Computed values

Calculations on ordered Ga0.5Al0.5As0.5Sb0.5 [R3m] (with the lattice vectors of GaAlPSb) with r²SCAN yield a lowest zone-center optical phonon frequency (negative if imaginary) of 52.03 cm⁻¹.